Calculated properties

| Compound | Space group | Case | Theory | Result |
|---|---|---|---|---|
| triclinic C16H10HgN4O2 | P-1 | pressure: 4.5 GPa | r2SCAN+D3(BJ) | largest C–ligand distance in the first coordination shell 1.446 Å; ΔV/V -15.11 % |
| Sc2Mn4SiGeC2 | Amm2 | - | DFT-r2SCAN | largest C–ligand distance in the first coordination shell 1.801 Å |
| monoclinic SrCF | C2/m | -4.5% equibiaxial strain in (001) | DFT-HSE06 | largest C–ligand distance in the first coordination shell 1.245 Å; lattice strain perpendicular to the (001) planes 4.192 % |
| C11H24Cl6Ga2Te2 | P-1 | - | HSE06+D3 | largest C–ligand distance in the first coordination shell 1.519 Å |